Computed values

SevenNet-0 (machine-learned potential) gives ZnAg (No. 227) a Voigt–Reuss–Hill shear modulus of 11.75 GPa, a modulus of elasticity (Hill average) of 33.67 GPa, a stiffness matrix element C11 of 97.03 GPa, a stiffness matrix element C12 of 77.44 GPa, a stiffness matrix element C44 of 13.26 GPa and a Poisson's ratio (Voigt–Reuss–Hill average) of 0.433.
PBEsol predicts that Sc5Al3N8 (P4mm) has a Voigt–Reuss–Hill shear modulus of 168.5 GPa, a modulus of elasticity (Hill average) of 402.6 GPa, a stiffness matrix element C11 of 403.8 GPa, a stiffness matrix element C12 of 110.9 GPa and a stiffness matrix element C13 of 130.6 GPa.
PET-OMAD-S (machine-learned potential) gives VIr2Zn (No. 123) a Voigt–Reuss–Hill shear modulus of 93.10 GPa, a modulus of elasticity (Hill average) of 247.0 GPa, a stiffness matrix element C11 of 377.7 GPa, a stiffness matrix element C12 of 140.7 GPa, a stiffness matrix element C13 of 206.9 GPa and a stiffness matrix element C33 of 278.2 GPa.
SevenNet-0 (machine-learned potential) predicts that Ti4Co3 (P63/m) has a Voigt–Reuss–Hill shear modulus of 21.79 GPa, a modulus of elasticity (Hill average) of 61.78 GPa, a stiffness matrix element C11 of 136.1 GPa, a stiffness matrix element C12 of 102.2 GPa, a stiffness matrix element C13 of 122.3 GPa and a stiffness matrix element C33 of 204.3 GPa.
WC predicts that AgSbF4 (No. 123) has a Voigt–Reuss–Hill shear modulus of 24.61 GPa, a modulus of elasticity (Hill average) of 67.27 GPa, a stiffness matrix element C11 of 132.6 GPa, a stiffness matrix element C12 of 70.22 GPa, a stiffness matrix element C13 of 60.25 GPa and a stiffness matrix element C33 of 115.1 GPa.
SevenNet-l3i5 (machine-learned potential) gives IrAg2Zn6 (C2/m) a Voigt–Reuss–Hill shear modulus of 18.08 GPa, a modulus of elasticity (Hill average) of 51.42 GPa, a maximum zone-centre vibrational frequency of the computational cell of 178.6 cm^-1, a Poisson's ratio (Voigt–Reuss–Hill average) of 0.422, a longitudinal wave speed cL in a polycrystal of 3.708 km s⁻¹ and a transverse acoustic velocity vT in polycrystalline form of 1.363 km s⁻¹.
PET-OMAD-S (machine-learned potential) predicts that Cu4GaTe5 (R3m) has a Voigt–Reuss–Hill shear modulus of 8.42 GPa, a modulus of elasticity (Hill average) of 24.08 GPa, a stiffness matrix element C11 of 73.32 GPa, a stiffness matrix element C12 of 53.01 GPa, a stiffness matrix element C13 of 47.09 GPa and a stiffness matrix element C33 of 75.04 GPa.
PET-OMat-S (machine-learned potential) gives Y4Zr4Bi3Sb (No. 38) a Voigt–Reuss–Hill shear modulus of 35.22 GPa, a modulus of elasticity (Hill average) of 91.34 GPa, a maximum zone-centre vibrational frequency of the computational cell of 203.1 cm^-1, an alloy formation enthalpy from the I4/mmm parent compounds YZrSb and YZrBi of 1.132 meV per atom, a Poisson's ratio (Voigt–Reuss–Hill average) of 0.296 and a longitudinal wave speed cL in a polycrystal of 3.973 km s⁻¹.